According to TASK, C26H18Se2 [#2] (2 GPa) has a calculated bandgap energy of 2.13 eV. According to r²SCAN, Y3Sc2Al2N7 [#139] has a calculated bandgap energy of 0.56 eV. According to r²SCAN+D3(BJ), InAl2GaSb3As [#6] ((001) biaxial strain, ε = +1%) has a calculated bandgap energy of 0.00 eV. At the HSE level, W2VTe4Se2 [#156] shows a calculated bandgap energy of 0.00 eV.